Computed values

With MACE-MPA-0 (machine-learned potential), we obtain for orthorhombic FeAg5PdCu2 (No. 42) a formation energy of 0.11 eV per atom.